Computed values

| compound | symmetry | system | functional | remark | calculated min. direct gap [eV] |
|---|---|---|---|---|---|
| CsTlIn2I4 | P2/m, no. 10 | +1% uniaxial strain along [010], other dimensions held | DFT (LDA) | - | 2.001 |
| Al2AsSb | I-42d | +2.4% biaxial strain in the (001) plane, other dimensions held | rSCAN | - | 1.465 |
| Ga3AlN3As | R3m, no. 160 | - | HLE17 | doubtful: the gap is so narrow that the bands may be crossed or inverted | 0.044 |
| MgZn4Se2Te3 | R3m, no. 160 | -2% uniaxial strain along [1-100] | rev-vdW-DF2 | - | 0.409 |
| InGa3As2Sb2 | R3m | on the lattice of InAl3As2Sb2 | HISS | doubtful | 0.418 |
| calcium metagermanate perovskite | Pnma, no. 62 | +1% uniaxial strain along [001], other dimensions held | TASK | - | 3.319 |
| Mg3AlGaSe6 | R3m | -1.5% uniaxial strain along [1-100] | HISS+SOC | - | 0.681 |
| In2SeS | Pmn21 | - | DFT-HSE06 | - | 2.268 |